RPBE//r2SCAN+rVV10 predicts that the reaction O(surface) + 2 HF(g) → 2 F(surface) + H2O(g) on SrO-terminated (001) face of tetragonal SrTiO3, bare to begin with, after each of 0.8 O per nm² is replaced by 2 F (1.21 nm² supercell) (remark: not checked against measurements) has a mean reaction energy (from zero up to this coverage) of -2.59 eV.